Computed values

BiGaTeO6 [P312, #149], Zn_Ga center, substituted fraction x = 1/6 by r2SCAN meta-GGA -> cell parameter a 5.178 Å, lattice parameter c 4.967 Å, average bond length at the dopant site (6 nearest neighbors) 2.062 Å, relative change in volume per atom -0.282 %
PdNi3Se6 [R3], neutral Ni vacancy (site 3 of 3), 30-atom cell by BEEF-vdW -> average DOS within approximately ±0.4 eV of the Fermi level 0.597 states/eV per atom
PbSnTe2 [R-3m], (11-20) surface, 4.5 Å film by r2SCAN meta-GGA -> computed band gap 1.20 eV
Pb3Sn2SeTe4(100) surface [I4/mmm, #139], 4.5 Å thick film by GGA-PBEsol -> VBM depth below vacuum 4.60 eV
SrAuAg [Pnma, #62] by r2SCAN meta-GGA -> cell parameter a 7.581 Å, lattice parameter b 4.742 Å, lattice parameter c 8.308 Å
PtIn2, (101)-cut slab, about 11 Å thick, with gallium in place of the outermost indium by HSE06 hybrid DFT -> computed band gap 0.00 eV
GeSi3C3Sn [C2], N substituting for C (site 4 of 4), 1 in 12 by HSE06 hybrid DFT -> substitution energy E_sub 0.13 eV
Sn3GeS3Se5 [P3m1, #156], Sn_S^0 center (site 1 of 3), 48-atom cell, μ_i = μ_i(pure element) by DFT-LDA (remark: doubtful: it includes the strain energy of another functional's geometry) -> defect formation energy -0.48 eV